Computed values

Calculations on tetragonal double perovskite barium holmium tantalate (gap: HSE06, wavelength: 589, thickness: 500) with r2SCAN (remark: 4f levels left out) yield a calculated Kane parameter Ep for the transition across the lowest direct bandgap of 0.00 eV. Calculations on ordered Ga₀.₅Al₀.₅N (space group Pmc2₁) with r2SCAN yield a calculated Kane parameter Ep for the transition across the lowest direct bandgap of 8.27 eV. Calculations on DySb3S6 (space group P21/m) with r2SCAN+rVV10 (remark: 4f levels left out) yield a calculated Kane parameter Ep for the transition across the lowest direct bandgap of 0.07 eV. With r2SCAN+U, we obtain for hausmannite (manganese(II,III) oxide) (gap: HSE06, wavelength: 193, thickness: 500) a calculated Kane parameter Ep for the transition across the lowest direct bandgap of 0.16 eV.